The (001) surface of monoclinic CoGeO3 (4.9 Å thick film) was studied in DFT (r2SCAN), where its net magnetic moment μ equals 0.60 μB per atom.
KMnTe2 [I-4m2] was studied in TM, where its net magnetic moment μ equals 1.00 μB per atom.
rock-salt CrN [Fm-3m] was studied in r²SCAN+rVV10 (remark: not the ground state), where its net magnetic moment μ equals 1.47 μB per atom.
The (110) surface of FeCoPt4Ni4 [P4mm] (7.5 Å thick film) was studied in HISS (remark: doubtful: the cells may be in different spin or electronic states, so their differences needn't come from the stated change), where its net magnetic moment μ equals 1.13 μB per atom.
MnNiF6 [R-3] was studied in DFT (PBEsol), where its net magnetic moment μ equals 0.62 μB per atom. As measured, MnNiF6 (R-3) has a saturation moment per atom of 0.569 μB (LiSbF6 type, 4.2 K, magnetization vs 1/H).
Within HSE06+D3(BJ), Mo2VSe5Te [Cm] is found to have a net magnetic moment μ of 0.11 μB per atom.
The (110) surface of VNbO4 [C2/m] (11.0 Å thick film) was studied in r²SCAN+D3(BJ)-ATM, where its net magnetic moment μ equals 0.33 μB per atom.
Within PBEsol+SOC, MoFe4 [I4/m] is found to have a net magnetic moment μ of 1.64 μB per atom.
Within hybrid DFT (HSE06), the (100) surface of Mn2CoAl2B2 [Cmmm] (5.7 Å film) is found to have a net magnetic moment μ of 0.97 μB per atom.
MgYLuNi9 [R3m] was studied in DFT (r2SCAN) (remark: doubtful), where its net magnetic moment μ equals 0.24 μB per atom.
Within DFT (r2SCAN), the (100) surface of Rb2VF2Br4 [I4/mmm] (11.2 Å thick film) is found to have a net magnetic moment μ of 0.11 μB per atom.
The (10-10) surface of TaCrN [P31m] (4.4 Å thick film) was studied in r²SCAN+rVV10, where its net magnetic moment μ equals 0.87 μB per atom.
Within DFT (PBEsol), a (11-20) film of RbMgCrBr6 (about 10 Å thick) is found to have a net magnetic moment μ of 0.33 μB per atom.
The (010) surface of Pt5Ni [Cmmm] (5.8 Å film) was studied in DFT (PBEsol), where its net magnetic moment μ equals 0.29 μB per atom.
MnFe2Ni2 [C2/m] was studied in DFT (r2SCAN), where its net magnetic moment μ equals 2.10 μB per atom.
The (11-20) surface of CrMo3C2N2 [P3m1] (7.0 Å thick film) was studied in DFT (r2SCAN) (remark: doubtful), where its net magnetic moment μ equals 0.15 μB per atom.